Relaxed structures from a DFT study of these cases:
- interstitial N in ZrSi (Cmcm)
- interstitial N next to a vacancy of Zr in ZrSi (Cmcm)
- off-center N on Si's site in ZrSi (Cmcm)

They can include metastable forms and reference structures, such as a clean host or a free molecule. Learned potentials proposed many of the starting structures, and made any amorphous part.

A periodic cell (NSi96Zr95), relaxed in r2SCAN:
192
Lattice="15.0778 0 0 -7.5389 9.945 -11.2806 -7.5389 9.945 11.2806" pbc="T T T"
Si 5.673 9.139 -10.35
Si -5.649 9.172 -10.343
Si -1.888 9.17 -10.337
Si 1.876 9.15 -10.334
Zr -3.768 8.499 -8.455
Zr -0.003 8.5 -8.458
Zr 3.777 8.5 -8.476
Zr 7.543 8.501 -8.464
Si -5.652 10.722 -8.46
Si -1.888 10.721 -8.455
Si 1.905 10.733 -8.495
Si 5.64 10.739 -8.5
Zr -1.883 6.414 -6.561
Zr 1.881 6.419 -6.585
Zr 5.656 6.416 -6.585
Zr 9.428 6.417 -6.571
Si -5.652 9.171 -6.581
Si -1.883 9.17 -6.577
Si 1.889 9.177 -6.595
Si 5.655 9.18 -6.599
Zr -7.544 11.39 -6.593
Zr -3.771 11.388 -6.577
Zr 0.014 11.391 -6.596
Zr 3.771 11.391 -6.606
Si -3.774 5.726 -4.664
Si 0.013 5.725 -4.676
Si 3.765 5.75 -4.707
Si 7.537 5.754 -4.701
Zr -3.768 8.503 -4.697
Zr 0.008 8.499 -4.704
Zr 3.772 8.508 -4.714
Zr 7.532 8.507 -4.707
Si -5.658 10.719 -4.701
Si -1.878 10.724 -4.704
Si 1.891 10.72 -4.713
Si 5.649 10.724 -4.714
Zr -9.428 13.478 -4.716
Zr -5.659 13.476 -4.701
Zr -1.879 13.476 -4.708
Zr 1.893 13.476 -4.716
Si -11.306 15.69 -4.713
Si -7.542 15.69 -4.707
Si -3.769 15.691 -4.699
Si 0.008 15.687 -4.709
Si -0.077 4.175 -2.754
Si 3.762 4.204 -2.826
Si 7.499 4.206 -2.835
Zr -1.878 6.415 -2.813
Zr 1.89 6.419 -2.817
Zr 5.641 6.427 -2.829
Zr 9.418 6.388 -2.799
Si -5.664 9.162 -2.822
Si -1.876 9.175 -2.819
Si 1.892 9.174 -2.827
Si 5.65 9.18 -2.827
Zr -7.546 11.39 -2.827
Zr -3.769 11.391 -2.822
Zr 0.009 11.386 -2.828
Zr 3.77 11.391 -2.827
Si -7.545 14.141 -2.825
Si -3.768 14.138 -2.821
Si 0.009 14.136 -2.827
Si 3.771 14.144 -2.827
Zr -1.878 16.341 -2.82
Zr -9.425 16.358 -2.825
Zr -5.655 16.351 -2.819
Zr 1.888 16.357 -2.824
Si 11.518 4.141 -2.537
N 11.455 3.086 -0.94
Zr 1.906 3.531 -0.94
Zr 5.634 3.531 -0.94
Zr 9.305 3.525 -0.94
Si -0.003 5.748 -0.94
Si 3.767 5.75 -0.94
Si 7.496 5.76 -0.94
Si -3.756 5.95 -0.94
Zr 0.019 8.513 -0.94
Zr 3.772 8.508 -0.94
Zr 7.525 8.51 -0.94
Zr -3.775 8.574 -0.94
Si -5.667 10.729 -0.94
Si -1.871 10.734 -0.94
Si 1.89 10.719 -0.94
Si 5.651 10.722 -0.94
Zr -9.426 13.475 -0.94
Zr -5.657 13.477 -0.94
Zr -1.881 13.474 -0.94
Zr 1.891 13.473 -0.94
Si -11.307 15.689 -0.94
Si -7.543 15.683 -0.94
Si -3.767 15.685 -0.94
Si 0.008 15.671 -0.94
Zr -11.304 18.444 -0.94
Zr -7.55 18.434 -0.94
Zr -3.764 18.438 -0.94
Zr 0.017 18.409 -0.94
Si 11.518 4.141 0.657
Zr 11.316 1.456 0.815
Zr 0.021 1.427 0.942
Zr 3.771 1.443 0.941
Zr 7.528 1.451 0.942
Si -0.077 4.175 0.873
Si 3.762 4.204 0.945
Zr -1.878 6.415 0.933
Zr 1.89 6.419 0.937
Zr 5.641 6.427 0.949
Zr 9.418 6.388 0.919
Si -5.664 9.162 0.941
Si -1.876 9.175 0.939
Si 1.892 9.174 0.947
Si 5.65 9.18 0.947
Zr -7.546 11.39 0.947
Zr -3.769 11.391 0.942
Zr 0.009 11.386 0.948
Zr 3.77 11.391 0.947
Si -7.545 14.141 0.945
Si -3.768 14.138 0.941
Si 0.009 14.136 0.947
Si 3.771 14.144 0.947
Zr -1.878 16.341 0.94
Zr -9.425 16.358 0.945
Zr -5.655 16.351 0.939
Zr 1.888 16.357 0.944
Si 7.499 4.206 0.955
Zr 9.466 3.554 2.744
Zr 1.881 3.538 2.815
Zr 5.648 3.532 2.829
Zr -1.899 3.55 2.78
Si -3.774 5.726 2.784
Si 0.013 5.725 2.796
Si 3.765 5.75 2.827
Si 7.537 5.754 2.821
Zr -3.768 8.503 2.817
Zr 0.008 8.499 2.824
Zr 3.772 8.508 2.834
Zr 7.532 8.507 2.827
Si -5.658 10.719 2.821
Si -1.878 10.724 2.824
Si 1.891 10.72 2.833
Si 5.649 10.724 2.834
Zr -9.428 13.478 2.836
Zr -5.659 13.476 2.821
Zr -1.879 13.476 2.828
Zr 1.893 13.476 2.836
Si -11.306 15.69 2.833
Si -7.542 15.69 2.827
Si -3.769 15.691 2.819
Si 0.008 15.687 2.829
Si -0.003 4.197 4.687
Si 3.762 4.197 4.701
Si 7.557 4.192 4.683
Si 11.307 4.202 4.669
Zr -1.883 6.414 4.681
Zr 1.881 6.419 4.705
Zr 5.656 6.416 4.705
Zr 9.428 6.417 4.691
Si -5.652 9.171 4.701
Si -1.883 9.17 4.697
Si 1.889 9.177 4.715
Si 5.655 9.18 4.719
Zr -7.544 11.39 4.713
Zr -3.771 11.388 4.697
Zr 0.014 11.391 4.716
Zr 3.771 11.391 4.725
Si -7.542 14.142 4.713
Si -3.777 14.142 4.7
Si 0.018 14.137 4.717
Si 3.768 14.147 4.732
Zr -3.768 8.499 6.574
Zr -0.003 8.5 6.578
Zr 3.777 8.5 6.596
Zr 7.543 8.501 6.584
Si -5.652 10.722 6.58
Si -1.888 10.721 6.575
Si 1.905 10.733 6.615
Si 5.64 10.739 6.62
Zr -9.438 13.495 6.62
Zr -5.658 13.483 6.585
Zr -1.891 13.477 6.572
Zr 1.927 13.499 6.656
Si 5.673 9.139 8.47
Si -5.649 9.172 8.463
Si -1.888 9.17 8.457
Si 1.876 9.15 8.454
Zr -7.518 11.372 8.459
Zr -3.768 11.388 8.459
Zr -0.011 11.396 8.459
Zr 3.778 11.401 8.585
Si 1.799 10.647 10.341
Si -5.648 10.731 10.341
Si -1.893 10.716 10.341
Si 5.753 10.66 10.341

A periodic cell (NSi95Zr96), relaxed in r2SCAN:
192
Lattice="15.0778 0 0 -7.5389 9.945 -11.2806 -7.5389 9.945 11.2806" pbc="T T T"
Si -5.673 9.164 -10.348
Si -1.885 9.17 -10.349
Si 1.904 9.164 -10.348
Zr -3.776 8.509 -8.471
Zr 0.006 8.509 -8.471
Zr 3.782 8.491 -8.473
Zr 7.526 8.491 -8.473
Si -5.703 10.727 -8.505
Si -1.885 10.721 -8.477
Si 1.934 10.727 -8.505
Si 5.654 10.688 -8.503
Zr -1.885 6.419 -6.581
Zr 1.886 6.418 -6.583
Zr 5.654 6.411 -6.583
Zr 9.423 6.418 -6.583
Si -5.662 9.177 -6.602
Si -1.885 9.17 -6.593
Si 1.893 9.177 -6.602
Si 5.654 9.165 -6.586
Zr -7.554 11.387 -6.612
Zr -3.782 11.382 -6.603
Zr 0.012 11.382 -6.603
Zr 3.785 11.387 -6.612
Si 3.771 5.745 -4.702
Si 7.538 5.745 -4.702
Si -3.768 5.755 -4.7
Si -0.001 5.755 -4.7
Zr -3.774 8.511 -4.712
Zr 0.004 8.511 -4.712
Zr 3.77 8.502 -4.708
Zr 7.539 8.502 -4.708
Si -5.665 10.718 -4.717
Si -1.885 10.723 -4.719
Si 1.895 10.718 -4.717
Si 5.654 10.717 -4.711
Zr -9.424 13.475 -4.707
Zr -5.66 13.471 -4.709
Zr -1.885 13.465 -4.713
Zr 1.891 13.471 -4.709
Si -11.309 15.694 -4.701
Si -7.538 15.694 -4.701
Si -3.772 15.679 -4.703
Si 0.002 15.679 -4.703
Si 0.004 4.212 -2.815
Si 3.767 4.197 -2.818
Si 7.542 4.197 -2.818
Si 11.304 4.212 -2.815
Zr 1.893 6.425 -2.827
Zr 5.654 6.416 -2.821
Zr 9.415 6.425 -2.827
Zr -1.885 6.453 -2.827
Si -5.658 9.176 -2.827
Si -1.885 9.183 -2.827
Si 1.888 9.176 -2.827
Si 5.654 9.17 -2.824
Zr -7.542 11.386 -2.827
Zr -3.774 11.382 -2.83
Zr 0.004 11.382 -2.83
Zr 3.773 11.386 -2.827
Si -7.541 14.141 -2.823
Si -3.773 14.123 -2.826
Si 0.003 14.123 -2.826
Si 3.771 14.141 -2.823
Zr -1.885 16.312 -2.824
Zr -9.424 16.36 -2.819
Zr -5.65 16.352 -2.816
Zr 1.88 16.352 -2.816
N 13.193 1.66 -0.94
Zr 1.887 3.538 -0.94
Zr 5.654 3.533 -0.94
Zr 9.421 3.538 -0.94
Zr -1.885 3.689 -0.94
Si -3.794 5.81 -0.94
Si 0.024 5.81 -0.94
Si 3.769 5.751 -0.94
Si 7.539 5.751 -0.94
Zr -3.773 8.529 -0.94
Zr 0.004 8.529 -0.94
Zr 3.77 8.506 -0.94
Zr 7.538 8.506 -0.94
Si -5.66 10.721 -0.94
Si -1.885 10.724 -0.94
Si 1.89 10.721 -0.94
Si 5.654 10.719 -0.94
Zr -9.424 13.474 -0.94
Zr -5.661 13.468 -0.94
Zr -1.885 13.453 -0.94
Zr 1.892 13.468 -0.94
Si -11.309 15.689 -0.94
Si -7.539 15.689 -0.94
Si -3.766 15.654 -0.94
Si -0.003 15.654 -0.94
Zr -11.318 18.446 -0.94
Zr -7.529 18.446 -0.94
Zr -3.784 18.367 -0.94
Zr 0.015 18.367 -0.94
Zr -0.194 1.431 0.754
Zr 11.503 1.431 0.754
Zr 3.75 1.445 0.927
Zr 7.559 1.445 0.927
Si 0.004 4.212 0.935
Si 3.767 4.197 0.938
Si 7.542 4.197 0.938
Si 11.304 4.212 0.935
Zr 1.893 6.425 0.947
Zr 5.654 6.416 0.941
Zr 9.415 6.425 0.947
Zr -1.885 6.453 0.947
Si -5.658 9.176 0.947
Si -1.885 9.183 0.947
Si 1.888 9.176 0.947
Si 5.654 9.17 0.944
Zr -7.542 11.386 0.947
Zr 3.773 11.386 0.947
Si -7.541 14.141 0.943
Si -3.773 14.123 0.946
Si 0.003 14.123 0.946
Si 3.771 14.141 0.943
Zr -1.885 16.312 0.944
Zr -9.424 16.36 0.939
Zr -5.65 16.352 0.936
Zr 1.88 16.352 0.936
Si -1.885 19.074 0.871
Zr -3.774 11.382 0.95
Zr 0.004 11.382 0.95
Zr -1.885 3.534 2.807
Zr 1.876 3.533 2.81
Zr 5.654 3.527 2.81
Zr 9.432 3.533 2.81
Si 3.771 5.745 2.822
Si 7.538 5.745 2.822
Si -3.768 5.755 2.82
Si -0.001 5.755 2.82
Zr -3.774 8.511 2.832
Zr 0.004 8.511 2.832
Zr 3.77 8.502 2.828
Zr 7.539 8.502 2.828
Si -5.665 10.718 2.837
Si -1.885 10.723 2.839
Si 1.895 10.718 2.837
Si 5.654 10.717 2.831
Zr -9.424 13.475 2.826
Zr -5.66 13.471 2.829
Zr -1.885 13.465 2.833
Zr 1.891 13.471 2.829
Si -11.309 15.694 2.821
Si -7.538 15.694 2.821
Si -3.772 15.679 2.823
Si 0.002 15.679 2.823
Si -0.004 4.2 4.693
Si 3.765 4.191 4.692
Si 7.543 4.191 4.692
Si 11.312 4.2 4.693
Zr -1.885 6.419 4.701
Zr 1.886 6.418 4.702
Zr 5.654 6.411 4.703
Zr 9.423 6.418 4.702
Si -5.662 9.177 4.722
Si -1.885 9.17 4.713
Si 1.893 9.177 4.722
Si 5.654 9.165 4.706
Zr -7.554 11.387 4.732
Zr -3.782 11.382 4.723
Zr 0.012 11.382 4.723
Zr 3.785 11.387 4.732
Si -7.543 14.145 4.707
Si -3.774 14.136 4.708
Si 0.004 14.136 4.708
Si 3.774 14.145 4.707
Zr -3.776 8.509 6.591
Zr 0.006 8.509 6.591
Zr 3.782 8.491 6.593
Zr 7.526 8.491 6.593
Si -5.703 10.727 6.625
Si -1.885 10.721 6.597
Si 1.934 10.727 6.625
Si 5.654 10.688 6.623
Zr -9.424 13.479 6.593
Zr -5.663 13.478 6.59
Zr -1.885 13.472 6.591
Zr 1.894 13.478 6.59
Si 5.654 9.129 8.529
Si -5.673 9.164 8.468
Si -1.885 9.17 8.469
Si 1.904 9.164 8.468
Zr -3.789 11.39 8.473
Zr 0.02 11.39 8.473
Zr -7.733 11.376 8.646
Zr 3.964 11.376 8.646
Si -5.701 10.718 10.341
Si -1.885 10.724 10.341
Si 1.932 10.718 10.341
